Calculated properties

With r²SCAN with half a core hole, we obtain for an O atom (neighbours Ga at 1.86 Å (which has 5 O), Ga at 1.86 Å (5 O), Ga at 2.05 Å (6 O)) in amorphous In-Ga-Zn-O (In:Ga:Zn = 1:3:2) (no defects, quench #5, broadening = 1 eV, energy calibrated to expt. ZnO peak) (remark: such values missed their lab check; a learned potential made the glass) an oxygen K-edge photoabsorption onset (defined by σ reaching 0.25 Mb) of 532.12 eV, a center of mass of the O K-edge XAS spectrum between 528 and 548 eV of 539.41 eV, an E_peak (O K-edge XAS, peak 1 of 2) of 534.2 eV and a photon energy of O K-edge absorption peak 2 of 2 of 540.6 eV.
Calculations on an O atom (of a hydroxyl; neighbours Ga at 1.84 Å (which has 5 O), Zn at 1.93 Å (4 O); H at 0.993 Å; 0.99 Å from the defect) at interstitial H (charge +1; as a hydroxyl; nearest metals Zn at 2.5 Å, Ga at 2.5 Å, Ga at 2.6 Å, Zn at 2.6 Å and Ga at 2.7 Å) in amorphous In-Ga-Zn-O (In:Ga:Zn = 1:4:1) (1 eV broadening applied, energy calibrant: measured ZnO peak) with r²SCAN with a full core hole (remark: such values missed their lab check; a learned potential made the glass) yield an oxygen K-edge photoabsorption onset (defined by σ reaching 0.25 Mb) of 534.00 eV, a center of mass of the O K-edge XAS spectrum between 528 and 548 eV of 539.97 eV and an O K-edge XAS peak position (only peak) of 539.1 eV.
With LAK with a full core hole on r²SCAN geometries, we obtain for an O atom (neighbours Zn at 1.93 Å (which has 4 O), Zn at 2.00 Å (4 O), In at 2.10 Å (5 O), Zn at 2.16 Å (5 O); 2.53 Å from the defect) at an O vacancy (charge +2; the missing O was bonded to 3 In and 2 Zn; nearest metals In at 2.5 Å, In at 2.5 Å, Zn at 2.5 Å, In at 2.6 Å and Zn at 2.7 Å) in amorphous In-Zn-O with In:Zn = 1:5 (1 eV broadening applied, energy calibrant: measured ZnO peak) (remark: such values missed their lab check; a learned potential made the glass) an oxygen K-edge photoabsorption onset (defined by σ reaching 0.25 Mb) of 531.69 eV, a center of mass of the O K-edge XAS spectrum between 528 and 548 eV of 538.25 eV, an E_peak (O K-edge XAS, peak 1 of 2) of 535.2 eV and a photon energy of O K-edge absorption peak 2 of 2 of 536.7 eV.
Calculations on an O atom (neighbours Ga at 1.93 Å (which has 4 O), In at 2.04 Å (4 O), In at 2.20 Å (5 O), In at 2.50 Å (5 O); 2.03 Å from the defect) at an O vacancy (charge +2; the missing O was bonded to 1 In, 1 Ga and 1 Zn; nearest metals Ga at 2.1 Å, Zn at 2.1 Å, In at 2.2 Å, Ga at 3.1 Å and Ga at 3.3 Å) in amorphous In-Ga-Zn-O (In:Ga:Zn = 3:2:1) (1 eV broadening applied, energy calibrant: measured ZnO peak) with r²SCAN with half a core hole (remark: such values missed their lab check; a learned potential made the glass) yield an oxygen K-edge photoabsorption onset (defined by σ reaching 0.25 Mb) of 531.91 eV, a center of mass of the O K-edge XAS spectrum between 528 and 548 eV of 538.70 eV, an E_peak (O K-edge XAS, peak 1 of 3) of 533.6 eV, a photon energy of O K-edge absorption peak 2 of 3 of 537.3 eV and an O K-edge photoabsorption peak location (no. 3 of 3) of 543.1 eV.
With r²SCAN with half a core hole, we obtain for an O atom (neighbours Zn at 1.87 Å (which has 3 O), Zn at 2.06 Å (4 O), In at 2.23 Å (5 O), In at 2.30 Å (5 O); 3.11 Å from the defect) at an O vacancy (charge +2; the missing O was bonded to 2 In and 2 Zn; nearest metals Zn at 2.3 Å, In at 2.3 Å, In at 2.4 Å, Zn at 2.9 Å and Zn at 3.2 Å) in amorphous In-Ga-Zn-O (In:Ga:Zn = 1:1:2) (1 eV broadening applied, energy calibrant: measured ZnO peak) (remark: such values missed their lab check; a learned potential made the glass; includes a lasting rearrangement of the glass) an oxygen K-edge photoabsorption onset (defined by σ reaching 0.25 Mb) of 531.66 eV, a center of mass of the O K-edge XAS spectrum between 528 and 548 eV of 538.30 eV, an E_peak (O K-edge XAS, peak 1 of 4) of 533.8 eV, a photon energy of O K-edge absorption peak 2 of 4 of 536.2 eV, an O K-edge photoabsorption peak location (no. 3 of 4) of 538.8 eV and a 4th peak energy in O K-XANES (of 4 peaks) of 543.4 eV.
With r²SCAN with a full core hole, we obtain for an O atom (neighbours Ga at 1.86 Å (which has 4 O), In at 2.05 Å (4 O), In at 2.37 Å (6 O); 2.42 Å from the defect) at an O vacancy (charge 0; the missing O was bonded to 2 In and 1 Ga; nearest metals In at 1.6 Å, Ga at 1.6 Å, In at 2.3 Å, In at 3.2 Å and Ga at 3.5 Å) in amorphous In-Ga oxide (In:Ga = 3:1) (1 eV broadening, energy scale calibrated to ZnO's measured peak) (remark: such values missed their lab check; a learned potential made the glass) an oxygen K-edge photoabsorption onset (defined by σ reaching 0.25 Mb) of 530.89 eV, a center of mass of the O K-edge XAS spectrum between 528 and 548 eV of 538.45 eV, an E_peak (O K-edge XAS, peak 1 of 4) of 531.8 eV, a photon energy of O K-edge absorption peak 2 of 4 of 534.1 eV, an O K-edge photoabsorption peak location (no. 3 of 4) of 537.3 eV and a 4th peak energy in O K-XANES (of 4 peaks) of 540.4 eV.
With r²SCAN with a full core hole, we obtain for an O atom (neighbours Ga at 1.85 Å (which has 4 O), Ga at 1.87 Å (3 O), Zn at 2.17 Å (6 O); 2.92 Å from the defect) at an O vacancy (charge 0; the missing O was bonded to 2 Ga and 1 Zn; nearest metals Ga at 1.5 Å, Ga at 1.7 Å, Zn at 2.2 Å, Ga at 3.2 Å and Ga at 3.3 Å) in amorphous Ga-Zn-O with Ga:Zn = 2:1 (1 eV broadening applied, energy calibrant: measured ZnO peak) (remark: such values missed their lab check; a learned potential made the glass) an oxygen K-edge photoabsorption onset (defined by σ reaching 0.25 Mb) of 531.61 eV, a center of mass of the O K-edge XAS spectrum between 528 and 548 eV of 538.82 eV, an E_peak (O K-edge XAS, peak 1 of 2) of 536.0 eV and a photon energy of O K-edge absorption peak 2 of 2 of 542.0 eV.
With r²SCAN with half a core hole, we obtain for an O atom (neighbours In at 2.07 Å (which has 5 O), In at 2.07 Å (5 O), In at 2.14 Å (5 O)) in amorphous In-Zn-O with In:Zn = 5:1 (no defects, quench #2, broadening = 1 eV, energy calibrated to expt. ZnO peak) (remark: such values missed their lab check; a learned potential made the glass) an oxygen K-edge photoabsorption onset (defined by σ reaching 0.25 Mb) of 531.31 eV, a center of mass of the O K-edge XAS spectrum between 528 and 548 eV of 538.32 eV, an E_peak (O K-edge XAS, peak 1 of 3) of 533.5 eV, a photon energy of O K-edge absorption peak 2 of 3 of 537.9 eV and an O K-edge photoabsorption peak location (no. 3 of 3) of 542.9 eV.
Calculations on an O atom (of a hydroxyl; neighbours Zn at 1.98 Å (which has 4 O), In at 2.10 Å (5 O); H at 0.973 Å; 0.97 Å from the defect) at interstitial H (charge +1; as a hydroxyl; nearest metals Zn at 2.4 Å, In at 2.6 Å, In at 2.7 Å, In at 2.8 Å and In at 3.4 Å) in amorphous In-Ga-Zn oxide (In:Ga:Zn = 3:1:1) (1 eV broadening, energy scale calibrated to ZnO's measured peak) with LAK with a full core hole on r²SCAN geometries (remark: such values missed their lab check; a learned potential made the glass) yield an oxygen K-edge photoabsorption onset (defined by σ reaching 0.25 Mb) of 533.48 eV, a center of mass of the O K-edge XAS spectrum between 528 and 548 eV of 539.22 eV and an O K-edge XAS peak position (only peak) of 536.3 eV.
With r²SCAN with half a core hole, we obtain for an O atom (neighbours Zn at 1.91 Å (which has 4 O), In at 2.11 Å (6 O), In at 2.14 Å (6 O)) in amorphous In-Ga-Zn oxide (In:Ga:Zn = 10:1:1) (defect-free, quenched sample 6, 1 eV broadening, energy scale calibrated to ZnO's measured peak) (remark: such values missed their lab check; a learned potential made the glass) an oxygen K-edge photoabsorption onset (defined by σ reaching 0.25 Mb) of 531.11 eV, a center of mass of the O K-edge XAS spectrum between 528 and 548 eV of 538.33 eV, an E_peak (O K-edge XAS, peak 1 of 3) of 533.4 eV, a photon energy of O K-edge absorption peak 2 of 3 of 538.3 eV and an O K-edge photoabsorption peak location (no. 3 of 3) of 545.6 eV.
Calculations on an O atom (neighbours Zn at 1.87 Å (which has 4 O), In at 2.00 Å (4 O), In at 2.16 Å (6 O)) in amorphous InGaZnO4 of low density (5.24 g/cm³) (defect-free, quenched sample 7, 1 eV broadening, energy scale calibrated to ZnO's measured peak) with LAK with a full core hole on r²SCAN geometries (remark: such values missed their lab check; a learned potential made the glass) yield an oxygen K-edge photoabsorption onset (defined by σ reaching 0.25 Mb) of 530.73 eV, a center of mass of the O K-edge XAS spectrum between 528 and 548 eV of 538.46 eV, an E_peak (O K-edge XAS, peak 1 of 4) of 531.7 eV, a photon energy of O K-edge absorption peak 2 of 4 of 534.8 eV, an O K-edge photoabsorption peak location (no. 3 of 4) of 538.6 eV and a 4th peak energy in O K-XANES (of 4 peaks) of 545.6 eV.
Calculations on an O atom (neighbours Ga at 1.88 Å (which has 5 O), In at 2.01 Å (4 O), In at 2.09 Å (6 O)) in amorphous In-Ga-O with In:Ga = 1:5 (no defects, quench #7, broadening = 1 eV, energy calibrated to expt. ZnO peak) with LAK with a full core hole on r²SCAN geometries (remark: such values missed their lab check; a learned potential made the glass) yield an oxygen K-edge photoabsorption onset (defined by σ reaching 0.25 Mb) of 530.83 eV, a center of mass of the O K-edge XAS spectrum between 528 and 548 eV of 538.56 eV, an E_peak (O K-edge XAS, peak 1 of 6) of 531.3 eV, a photon energy of O K-edge absorption peak 2 of 6 of 533.4 eV, an O K-edge photoabsorption peak location (no. 3 of 6) of 535.5 eV and a 4th peak energy in O K-XANES (of 6 peaks) of 537.9 eV.
Calculations on an O atom (neighbours Zn at 2.04 Å (which has 5 O), Zn at 2.04 Å (5 O), In at 2.11 Å (5 O), In at 2.13 Å (6 O)) in amorphous In-Ga-Zn oxide (In:Ga:Zn = 2:1:2) (defect-free, quenched sample 5, 1 eV broadening, energy scale calibrated to ZnO's measured peak) with r²SCAN with a full core hole (remark: such values missed their lab check; a learned potential made the glass) yield an oxygen K-edge photoabsorption onset (defined by σ reaching 0.25 Mb) of 531.81 eV, a center of mass of the O K-edge XAS spectrum between 528 and 548 eV of 538.41 eV, an E_peak (O K-edge XAS, peak 1 of 4) of 533.3 eV, a photon energy of O K-edge absorption peak 2 of 4 of 535.7 eV, an O K-edge photoabsorption peak location (no. 3 of 4) of 540.3 eV and a 4th peak energy in O K-XANES (of 4 peaks) of 543.3 eV.
Calculations on an O atom (neighbours Ga at 1.87 Å (which has 4 O), Ga at 1.87 Å (4 O), Ga at 1.92 Å (4 O)) in amorphous In-Ga-Zn-O (In:Ga:Zn = 2:3:1) (no defects, quench #8, broadening = 1 eV, energy calibrated to expt. ZnO peak) with LAK with a full core hole on r²SCAN geometries (remark: such values missed their lab check; a learned potential made the glass) yield an oxygen K-edge photoabsorption onset (defined by σ reaching 0.25 Mb) of 533.11 eV, a center of mass of the O K-edge XAS spectrum between 528 and 548 eV of 538.80 eV, an E_peak (O K-edge XAS, peak 1 of 3) of 535.7 eV, a photon energy of O K-edge absorption peak 2 of 3 of 540.1 eV and an O K-edge photoabsorption peak location (no. 3 of 3) of 542.5 eV.
With r²SCAN with half a core hole, we obtain for the mean spectrum of 8 random O atoms in amorphous In-Zn oxide (In:Zn = 2:1) (defect-free, quenched sample 2, 1 eV broadening, energy scale calibrated to ZnO's measured peak) (remark: such values missed their lab check; a learned potential made the glass) an oxygen K-edge photoabsorption onset (defined by σ reaching 0.25 Mb) of 531.27 eV, a center of mass of the O K-edge XAS spectrum between 528 and 548 eV of 538.49 eV, an E_peak (O K-edge XAS, peak 1 of 2) of 533.3 eV and a photon energy of O K-edge absorption peak 2 of 2 of 539.0 eV.
With LAK with a full core hole on r²SCAN geometries, we obtain for an O atom (of a hydroxyl; neighbours In at 2.12 Å (which has 6 O), In at 2.17 Å (6 O), In at 2.34 Å (6 O); H at 0.998 Å; 1.0 Å from the defect) at interstitial H (charge +1; as a hydroxyl; nearest metals In at 2.4 Å, In at 2.4 Å, In at 2.7 Å, Ga at 2.7 Å and Ga at 2.9 Å) in amorphous In-Ga oxide (In:Ga = 2:1) (1 eV broadening, energy scale calibrated to ZnO's measured peak) (remark: such values missed their lab check; a learned potential made the glass) an oxygen K-edge photoabsorption onset (defined by σ reaching 0.25 Mb) of 533.38 eV, a center of mass of the O K-edge XAS spectrum between 528 and 548 eV of 539.53 eV, an E_peak (O K-edge XAS, peak 1 of 4) of 534.9 eV, a photon energy of O K-edge absorption peak 2 of 4 of 537.0 eV, an O K-edge photoabsorption peak location (no. 3 of 4) of 538.9 eV and a 4th peak energy in O K-XANES (of 4 peaks) of 545.7 eV.